DFT results

MoI4 adsorbed on Mo(110) precovered with 23.2 B per nm², 1.12 nm² cell by rev-vdW-DF2 -> shortest bond from adsorbate Mo to surface B 2.31 Å, shortest bond from adsorbate Mo to surface Mo 3.10 Å, shortest bond from adsorbate I to surface B 2.28 Å, longest Mo-I bond length within the adsorbate 2.92 Å